First-principles data

formula	space group	system	functional	remark	result
PuSbI6	C2, monoclinic	-	r2SCAN+rVV10	-	nearest neighbours (Sb–I) 3.03 Å; nearest neighbours (Pu–I) 3.09 Å
TiP-type ZrP	-	single arsenic impurity atom	r2SCAN	it replaces P	heat of solution at saturation 0.04 eV; change of volume 3.0 Å³ per solute atom
β-Ga2O3	-	Ca diffusing interstitially, 2+ charge state	r2SCAN	-	migration barrier (along [0 1 0]) 0.65 eV; upper bound on the migration barrier (within the (2 0 -1) plane) 1.57 eV; upper bound on the migration barrier (in all three dimensions) 1.87 eV
yttrium rhodium silicide Y3Rh2Si3	Cmcm, orthorhombic	single strontium impurity atom	r2SCAN	it replaces Y	heat of solution at saturation 0.80 eV; change of volume 6.8 Å³ per solute atom
SrAgTeF	P4/nmm, tetragonal	(102)-oriented surface, top layer AgF, then Te	r2SCAN	-	filled surface states above valence top 0.48 eV; tensile surface stress averaged over directions 0.4 N/m
alpha-quartz SiO2	P3221, trigonal	defect pair of C substituting for Si and C substituting for Si	HSE06	-	binding energy (positive if they attract) (Fermi level at the valence band's top) 0.33 eV
strontium tin phosphide SrSnP	P4/nmm, tetragonal	(110)-oriented surface, top layer SrSnP, then SrSnP	r2SCAN+rVV10	-	outer atoms move out from slab middle (Sr) -0.04 Å; outer atoms move out from slab middle (Sn) -0.15 Å; outer atoms move out from slab middle (P) 0.04 Å
BaHf(PO4)2	C2/m, monoclinic	Cl substituting for O, site 4i at 0.31 0 0.9	HSE06	-	transition level above valence band (+1/-1) 4.41 eV; transition level below conduction band (+1/-1) 2.42 eV